First-principles data

compound	space group	theory	result
Cu2PuCl8	P-1	r2SCAN+U+rVV10	NN Cu–Cl separation 2.25 Å; NN Pu–Cl separation 2.55 Å
Sr2TiPd3As4	P-4m2	DFT-r2SCAN	NN Pd–As separation 2.54 Å; NN Ti–As separation 2.59 Å; NN Sr–As separation 3.31 Å
Sc6Pd2S	P21/c	DFT-r2SCAN	NN Sc–S separation 2.50 Å; NN Sc–Pd separation 2.67 Å
Na2Ag3Br8	C2/m	r2SCAN+rVV10	NN Ag–Br separation 2.55 Å; NN Na–Br separation 2.94 Å
KLiGeO3	Cmcm	DFT-r2SCAN	NN Ge–O separation 1.73 Å; NN Li–O separation 1.92 Å; NN K–O separation 2.66 Å
RhV2Te6	C2/m	r2SCAN+rVV10	NN V–Te separation 2.56 Å; NN Rh–Te separation 2.70 Å
Zr3NbAl2C2	P3m1	DFT-r2SCAN	NN Nb–C separation 2.22 Å; NN Zr–C separation 2.27 Å; NN Nb–Al separation 2.90 Å; NN Zr–Al separation 3.03 Å
Fe2MnGa	P4/mmm	DFT-r2SCAN	d_NN(Fe–Fe) 2.54 Å; NN Mn–Ga separation 2.54 Å
MgNi2Pt9	P4/mmm	DFT-r2SCAN	NN Ni–Pt separation 2.70 Å; d_NN(Pt–Pt) 2.71 Å; NN Mg–Pt separation 2.74 Å
Co2PaReO8	Cmmm	r2SCAN+U	NN Re–O separation 1.84 Å; NN Pa–O separation 2.00 Å; NN Co–O separation 2.04 Å
ZnPdCl6	P-31c	r2SCAN+rVV10	NN Pd–Cl separation 2.33 Å; NN Zn–Cl separation 2.44 Å
Pd3Cu2Au8	P2/m	DFT-r2SCAN	d_NN(Cu–Cu) 2.54 Å; NN Cu–Au separation 2.61 Å; NN Pd–Au separation 2.77 Å